Computed values

The reaction [C4H7O2]* + Ru(EtCp)2 → EtCp* + [C4H7O2]Ru(EtCp) (Ru(EtCp)2 = bis(ethylcyclopentadienyl)ruthenium) at a full inhibitor layer of butanoic acid (bound by nPrCOOH + OH* → C4H7O2* + H2O; 3.4 per nm²) on amorphous SiO₂ with 4.1 OH/nm² (slab cell with a surface area of 1.45 nm²) was studied in rev-vdW-DF2//r2SCAN+rVV10 (remark: not checked against measurements; one patch of a glass that a learned potential made; the separated products may be too high; the slab has a lower form), where its reaction energy to the fully separated products, referenced to the separated reactants equals 3.06 eV. the reaction SiI2CH3* → CH3* + SiI2* on Si-terminated NbSi2(10-12) was studied in RPBE//rev-vdW-DF2 (remark: not checked against measurements; the surface itself rearranges), where its ΔE_r (each adsorbed species calculated separately) equals -0.01 eV. Within optB88-vdW//rev-vdW-DF2, the reaction CH2CHC* → CHCHC* + H* on Si-terminated tetragonal MoSi2(112) (remark: not checked against measurements) is found to have a ΔE_r (each adsorbed species calculated separately) of 0.05 eV. Within ωB97M-V//r2SCAN+rVV10, the reaction OH* + EtOH → OEt* + H2O (EtOH = ethanol) on amorphous MoO₃ with 4.1 OH/nm² (model of the native oxide on Mo) (slab cell with a surface area of 1.46 nm²) (remark: not checked against measurements; one patch of a glass that a learned potential made) is found to have a reaction energy to the fully separated products, referenced to the separated reactants of -0.22 eV. The reaction Mo(CO)6 → Mo(CO)5* + CO* at a full inhibitor layer of 1,3-dimethylimidazol-2-ylidene (bound by IMe → C5H7N2* + ½ H2; 2.6 per nm²), less one molecule per cell, on Mo (110), bare (slab cell with a surface area of 1.54 nm²) was studied in r2SCAN+rVV10 (remark: not checked against measurements), where its ΔE_rxn (separated reactants → adsorbed products) equals -5.26 eV. CO* dissociation to C* and O* on the Al/Ir termination of IrAl(110) was studied in RPBE//rev-vdW-DF2 (remark: not checked against measurements), where its ΔE_r (each adsorbed species calculated separately) equals 2.09 eV. Within rev-vdW-DF2, the decomposition of an adsorbed EtCp ligand to adsorbed cyclo[C(CHCH₃)CHCHCHCH] and adsorbed H on Ru(101̄1) (remark: not checked against measurements) is found to have a ΔE_r (each adsorbed species calculated separately) of -0.62 eV. Within optB88-vdW//rev-vdW-DF2, the reaction Mo((CH3)3CN)(NH2)* → Mo((CH3)3CNH)(NH)* on Mo/N-terminated β-Mo2N(001) (remark: this method puts whole depositions too far uphill; the program warned about an electronic state) is found to have a ΔE_r (each adsorbed species calculated separately) of 0.44 eV. the reaction Ni(Me-amd)* → Ni(CH3NC(CH2)NCH3)* + H* on Si-terminated NiSi2(111) (Me-amd: N,N'-dimethylacetamidinate) was studied in rev-vdW-DF2 (remark: this method puts whole depositions too far uphill), where its ΔE_r (each adsorbed species calculated separately) equals 0.93 eV. Within optB88-vdW//rev-vdW-DF2, the reaction Rh(C2H5)* → Rh* + C2H5* on Al/Rh-terminated RhAl(110) (remark: this method puts whole depositions too far uphill) is found to have a ΔE_r (each adsorbed species calculated separately) of 0.39 eV. Within r2SCAN+rVV10//rev-vdW-DF2, the reaction CH3CHCHC* → CH2CHCHC* + H* on Si-terminated tetragonal WSi2(112) (remark: not checked against measurements; the surface itself rearranges) is found to have a ΔE_r (each adsorbed species calculated separately) of -0.18 eV. The etch step SOCl2(g) → Cl (on 1 Si) + SOCl (on 1 N and 1 Si) (SOCl2 breaking its S-Cl bond) on pristine β-Si₃N₄(0001) (1.50 nm² slab model) was studied in HSE06-D3(BJ)//r2SCAN+rVV10 (remark: not checked against measurements; the surface is metastable, as it has a lower form), where its energy change on forming the product from the separated reactants equals -4.68 eV. the reaction Si(CH3)2* → SiCH3* + CH3* on W(110) was studied in optB88-vdW//rev-vdW-DF2 (remark: not checked against measurements), where its ΔE_r (each adsorbed species calculated separately) equals -0.92 eV. The reaction H* + H* → H2(g) (recombinative desorption; both atoms leave one Ge atom) with both atoms from the first of two neighbouring top atoms that aren't dimerised (GeH-H and GeH-H) on Ge(001)-(2×1):H at an in-plane strain of −1.5% (lateral cell area of 2.48 nm²) was studied in r2SCAN+rVV10 (remark: not checked against measurements), where its ΔE_rxn (separated products) equals 0.88 eV and its ΔE_rxn (adsorbed products, before desorption) equals 1.04 eV. the reaction AlH(CH3)2I* + ScI2* → Al(CH3)2I* + ScHI2* on Al/Sc-terminated Al3Sc(111) was studied in rev-vdW-DF2 (remark: this method puts whole depositions too far uphill), where its ΔE_r (each adsorbed species calculated separately) equals -0.20 eV. Within rev-vdW-DF2//r2SCAN+rVV10, the reaction CH3* → CH2* + H* (decomposition of an adsorbed fragment; the group's H moves to a surface Si atom that is two bonds from its site, and its C atom bonds to a surface Si atom that is bonded to its site) at the two atoms of one dimer (Si-CH3 and Si-H) on (001)-(2×1) surface of Si, clean away from the reaction site (lateral cell area of 2.36 nm²) (remark: not checked against measurements; a bare dimer is flat rather than buckled in some state; a state with two lone dangling bonds may have a lower, spin-polarized form) is found to have a reaction energy of 0.56 eV. The reaction O-H* + Hf(NMe2)4 → O-Hf(NMe2)3* + HNMe2 (Hf(NMe2)4 = tetrakis(dimethylamido)hafnium) at a full inhibitor layer of butylphosphonic acid (bound by BuPO3H2 + OH* → PC4H10O3* + H2O; 3.3 per nm²), less one molecule per cell, on amorphous HfO₂ with 6.7 OH/nm² (slab cell with a surface area of 1.19 nm²) was studied in optB88-vdW//r2SCAN+rVV10 (remark: not checked against measurements; one patch of a glass that a learned potential made; other bonds change too), where its ΔE_rxn (separated reactants → adsorbed products) equals -2.90 eV and its reaction energy to the fully separated products, referenced to the separated reactants equals -2.66 eV. Within r2SCAN+rVV10//rev-vdW-DF2, the elementary step CH₃NH* → CH₃N* + H* at the Co/Si-terminated (100) surface of CoSi (remark: not checked against measurements; the slab's lower magnetic state isn't used) is found to have a ΔE_r (each adsorbed species calculated separately) of 0.56 eV. Within r2SCAN+rVV10//rev-vdW-DF2, the reaction Si2* → 2 Si* on Si-terminated TaSi2(10-12) (remark: not checked against measurements; the surface itself rearranges) is found to have a ΔE_r (each adsorbed species calculated separately) of 0.38 eV. Within r2SCAN+rVV10//rev-vdW-DF2, the formation of AlF₂* and CH₃CH(CH₂)CH₃* from Al(CH₃CH(CH₂)CH₃)F₂* on the Al₃Ti(110) surface terminated by aluminum (remark: this method puts whole depositions too far uphill) is found to have a ΔE_r (each adsorbed species calculated separately) of 0.64 eV. CH₃Br(ads) → CH₃(ads) + Br(ads) on TiSi(210) (Si termination, b < c < a setting) was studied in optB88-vdW//rev-vdW-DF2 (remark: not checked against measurements), where its ΔE_r (each adsorbed species calculated separately) equals -1.11 eV. AlBr₂I(a) → AlBrI(a) + Br(a) on the Al-terminated (110) face of Al₃Ta was studied in RPBE//rev-vdW-DF2 (remark: this method puts whole depositions too far uphill), where its ΔE_r (each adsorbed species calculated separately) equals 0.22 eV. Within r2SCAN+rVV10//rev-vdW-DF2, AlF₃(ads) → AlF₂(ads) + F(ads) on the Rh(211) surface (remark: this method puts whole depositions too far uphill; the slab's lower magnetic state isn't used) is found to have a ΔE_r (each adsorbed species calculated separately) of 0.59 eV. Within ωB97M-V//r2SCAN+rVV10, the reaction Ru(tmm)(CO)3 → Ru(tmm)(CO)2* + CO (Ru(tmm)(CO)3 = tricarbonyl(trimethylenemethane)ruthenium) at a full inhibitor layer of pyridine (bound by pyridine + H* → C5H6N*; 1.4 per nm²) on amorphous TiO₂ with 4.1 OH/nm² (slab cell with a surface area of 1.46 nm²) (remark: not checked against measurements; one patch of a glass that a learned potential made; the reference layer relaxed to a lower form) is found to have a ΔE_rxn (separated reactants → adsorbed products) of 0.12 eV. Within r2SCAN+rVV10, the reaction Si-OH + HCl → Si-Cl + H2O of one molecule with one Si-OH bond in OH-containing amorphous SiO₂ (OH/Si molar ratio 1/6, cell composition Si₃₆O₇₅H₆) (at one typical 1.62 Å bond of the attacked SiO4 unit, leaving O attached to 1 H and 1 Si, its other bond at 114° to this one) (remark: this method missed its lab check on reaction energies; the glass is a bond-switching model) is found to have a reaction energy ΔE (from the isolated molecule and bare glass, byproduct released as gas, negative if favorable) of 0.33 eV. The ligand transfer F* + Al(CH3)3 → CH3* + AlF(CH3)2, which hands CH3 to a top Ga atom (originally bonded to 5 F) on 5-coordinated surface site of GaF₃ (011̄2) (A = 2.01 nm² per surface cell) was studied in rev-vdW-DF2//r2SCAN+rVV10 (remark: not checked against measurements), where its energy of the separated products relative to the separated reactants equals -0.71 eV, its ΔE from separated reactants to adsorbed products, prior to desorption equals -2.32 eV and its desorption energy of the volatile product equals 1.61 eV. Within RPBE//rev-vdW-DF2, Al(Me-amd)(CH₃)* → Al(CH₃)* + Me-amd* on Al/Ni-terminated NiAl(110) (Me-amd: N,N'-dimethylacetamidinate) (remark: this method puts whole depositions too far uphill) is found to have a ΔE_r (each adsorbed species calculated separately) of 0.29 eV. Within optB88-vdW//rev-vdW-DF2, HCO(ads) → CO(ads) + H(ads) on the Co(0001) surface (remark: not checked against measurements) is found to have a ΔE_r (each adsorbed species calculated separately) of -1.05 eV. Within RPBE//rev-vdW-DF2, Ti(CH₃)₂(ads) → Ti(CH₃)(ads) + CH₃(ads) on mixed-terminated (N/Ti) TiN(100) (remark: this method puts whole depositions too far uphill) is found to have a ΔE_r (each adsorbed species calculated separately) of 1.23 eV. the elementary step Ru(CH₃C(O)CC(CH₃)O)_ad → Ru_ad + CH₃C(O)CC(CH₃)O_ad on aluminum-terminated RuAl(100) was studied in optB88-vdW//rev-vdW-DF2 (remark: this method puts whole depositions too far uphill), where its ΔE_r (each adsorbed species calculated separately) equals -0.44 eV. Within RPBE//r2SCAN+rVV10, the reaction NH2* → NH* + H* (decomposition of an adsorbed fragment; the group's H moves to a surface C atom that is bonded to its site) at two bonded surface atoms (Si-NH2 and bare C) on otherwise H-covered 4H-SiC(11-20) (1.07 nm² cell) (remark: not checked against measurements) is found to have a reaction energy of 0.41 eV. The reaction Si-C + HF → Si-F + H-C of one molecule with one Si-C bond in hydrogenated amorphous silicon carbon nitride (SiCN:H) with 21 at.% H (model composition Si₄₆N₃₂C₂₆H₂₈) (one representative site: d(Si–C) = 1.88 Å, attacked Si neighbors 4 C, leaving C neighbors 1 H + 3 Si, ∠Si–C–X = 92°, 113°, 137° from this bond) was studied in rev-vdW-DF2 on r2SCAN+rVV10 geometries (remark: the same calculation in r2SCAN+rVV10 missed its lab check on reaction energies; the glass is a bond-switching model; this glass's gap and easiest reactions may be those of defects), where its reaction energy ΔE referenced to the isolated molecule and the bare glass, negative if favorable equals 0.44 eV.